When cubic Hf$_2$TaRe$_3$ [P4$_3$32] is calculated with r2SCAN, the mass per unit volume is 17.12 g cm⁻³, the energy relative to competing phases is -12 meV atom⁻¹, the cohesive energy is 7.65 eV per atom and the Fermi-level density of states is 0.60 per eV per atom. We ran r2SCAN on orthorhombic Li$_2$In$_3$Sn$_3$ [Imm2] and found that its mass per unit volume is 5.35 g cm⁻³, its energy relative to competing phases is 13 meV atom⁻¹, its cohesive energy is 2.72 eV per atom and its Fermi-level density of states is 0.27 per eV per atom. When orthorhombic ZnSi$_2$PN$_5$ [Cmc2$_1$] is calculated with r2SCAN, the mass per unit volume is 3.93 g cm⁻³, the energy relative to competing phases is 113 meV atom⁻¹ and the cohesive energy is 5.06 eV per atom. We ran r2SCAN on orthorhombic Mg$_2$Sc$_4$Zr$_3$N$_9$ [Immm] and found that its mass per unit volume is 5.06 g cm⁻³, its energy relative to competing phases is 4 meV atom⁻¹, its cohesive energy is 6.35 eV per atom and its Fermi-level density of states is 0.09 per eV per atom. When tetragonal Pr$_2$Fe$_2$O$_3$S$_2$ [I4/mmm] is calculated with r2SCAN, the mass per unit volume is 5.83 g cm⁻³ and the energy relative to competing phases is 55 meV atom⁻¹. We ran r2SCAN on rhombohedral Pa$_2$CBi [R$\bar{3}$m] and found that its mass per unit volume is 13.08 g cm⁻³, its energy relative to competing phases is 42 meV atom⁻¹, its cohesive energy is 6.06 eV per atom and its Fermi-level density of states is 1.22 per eV per atom. When orthorhombic CsCdSbTe$_3$ [Cmcm] is calculated with r2SCAN, the mass per unit volume is 5.44 g cm⁻³, the energy relative to competing phases is 8 meV atom⁻¹ and the cohesive energy is 2.47 eV per atom. We ran r2SCAN on tetragonal RuGaAl [I4mm] and found that its mass per unit volume is 7.95 g cm⁻³, its energy relative to competing phases is 45 meV atom⁻¹, its cohesive energy is 4.82 eV per atom and its Fermi-level density of states is 0.06 per eV per atom. We ran r2SCAN on rhombohedral CoRuBe$_8$AlSi [R3m] and found that its mass per unit volume is 4.50 g cm⁻³, its energy relative to competing phases is -5 meV atom⁻¹ and its cohesive energy is 4.50 eV per atom. We ran r2SCAN on monoclinic Ba$_3$GaN$_3$ [P2$_1$/c] and found that its mass per unit volume is 6.22 g cm⁻³ and its cohesive energy is 3.97 eV per atom. When hexagonal Al$_5$C$_3$O [P6$_3$mc] is calculated with r2SCAN, the mass per unit volume is 3.01 g cm⁻³, the energy relative to competing phases is 261 meV atom⁻¹, the cohesive energy is 5.37 eV per atom and the Fermi-level density of states is 0.18 per eV per atom. When orthorhombic Na$_4$MgGa$_{10}$Ge(N$_3$)$_4$N$_{12}$ [Cmc2$_1$] is calculated with r2SCAN, the mass per unit volume is 4.22 g cm⁻³, the energy relative to competing phases is 35 meV atom⁻¹ and the cohesive energy is 4.25 eV per atom. We ran PBEsol on tetragonal ZrNb$_3$Zn [P4mm] and found that its mass per unit volume is 8.18 g cm⁻³, its energy relative to competing phases is 33 meV atom⁻¹ and its Fermi-level density of states is 0.98 per eV per atom. When triclinic Na$_6$Fe$_3$(PO$_4$)$_4$ [P$\bar{1}$] is calculated with r²SCAN+U, the mass per unit volume is 3.46 g cm⁻³ and the energy relative to competing phases is 28 meV atom⁻¹. We ran PBEsol on tetragonal TiAu$_3$ [I4/mmm] and found that its mass per unit volume is 16.01 g cm⁻³, its energy relative to competing phases is 61 meV atom⁻¹ and its Fermi-level density of states is 0.75 per eV per atom. As measured, SnTaS2 (P63/mmc) has a density of 7.31 g/cm³ (density from cell, neutron powder diffraction). We ran r2SCAN on rhombohedral SnTaS$_2$ [R$\bar{3}$m] and found that its mass per unit volume is 7.08 g cm⁻³, its energy relative to competing phases is 122 meV atom⁻¹, its cohesive energy is 5.11 eV per atom and its Fermi-level density of states is 0.37 per eV per atom. Experimentally, NaSbS2 (β, NaCl type, high-temperature modification, Fm-3m) has a density of 3.54 g/cm³ (directly measured, not X-ray density). We ran r²SCAN+rVV10 on monoclinic NaSbS$_2$ [C2/c] and found that its mass per unit volume is 3.67 g cm⁻³, its energy relative to competing phases is -59 meV atom⁻¹ and its cohesive energy is 3.33 eV per atom. When monoclinic BiSe$_2$ [C2/m] is calculated with r²SCAN+rVV10, the mass per unit volume is 7.30 g cm⁻³, the energy relative to competing phases is 15 meV atom⁻¹ and the cohesive energy is 3.00 eV per atom. We ran r²SCAN+rVV10 on chalcopyrite LiAlTe$_2$ and found that its mass per unit volume is 4.05 g cm⁻³, its energy relative to competing phases is -56 meV atom⁻¹ and its cohesive energy is 3.42 eV per atom. When Ba4SrLa3Zn3TaO15 [P63mc] is calculated with r2SCAN, the mass per unit volume is 6.56 g cm⁻³, the energy relative to competing phases is 2 meV atom⁻¹ and the cohesive energy is 5.79 eV per atom. When tetragonal Pd$_2$AuZn [P4/mmm] is calculated with r2SCAN, the mass per unit volume is 12.94 g cm⁻³, the energy relative to competing phases is 47 meV atom⁻¹, the cohesive energy is 3.63 eV per atom and the Fermi-level density of states is 0.32 per eV per atom. When K3Na2LiP18 [P1] is calculated with r2SCAN, the mass per unit volume is 1.96 g cm⁻³, the energy relative to competing phases is 16 meV atom⁻¹ and the cohesive energy is 3.19 eV per atom. We ran r²SCAN+rVV10 on hexagonal Sm$_4$Ni$_{10}$As$_7$ [P$\bar{6}$] and found that its mass per unit volume is 8.77 g cm⁻³, its energy relative to competing phases is -4 meV atom⁻¹ and its Fermi-level density of states is 0.65 per eV per atom. We ran r²SCAN+U on Cs5NiO4 [Pbca] and found that its mass per unit volume is 4.74 g cm⁻³ and its energy relative to competing phases is 40 meV atom⁻¹.